Calculations on an O atom (bonded to C and Si of the surface) of reacted atomic O (turned into CH3O (with CH3 from the slab, on Si)) on α-cristobalite SiO2(101) with 4.9 Si-CH3 per nm² (coverage 0.61 per nm²) with r2SCAN ΔSCF on r2SCAN+rVV10 geometries (remark: its lab check passed, but had no case like this; other products may be lower) yield a core-level O 1s binding energy (from the vacuum level of the adsorbate-free surface, calibrated to one measured line) of 537.30 eV, a core-level O 1s binding-energy shift (relative to the substrate's own line) of 0.47 eV, an initial-state part of the O 1s shift (relative to the substrate's own line) of 0.25 eV and a final-state (screening) part of the O 1s shift (relative to the substrate's own line) of 0.22 eV.
With r2SCAN ΔSCF on r2SCAN+rVV10 geometries, we obtain for a surface O atom (bonded to 3 Zr, and to Hf of the adsorbate; 0.9 Å below the adsorbate-free surface's top heavy atom) beside the adsorbed product of the step O-H* + Hf(NMe2)4 → O-Hf(NMe2)3* + HNMe2 on ZrO$_{2}$($\bar{1}$11) (monoclinic, hydroxylated, bridging OH at 4.5 nm⁻²) (surface coverage 0.75 nm⁻²) (remark: its lab check passed, but had no case like this; the product may have lower forms) a core-level O 1s binding energy (from the vacuum level of the adsorbate-free surface, calibrated to one measured line) of 534.61 eV, a core-level O 1s binding-energy shift (relative to the substrate's own line) of -0.05 eV, an initial-state part of the O 1s shift (relative to the substrate's own line) of -0.02 eV and a final-state (screening) part of the O 1s shift (relative to the substrate's own line) of -0.03 eV.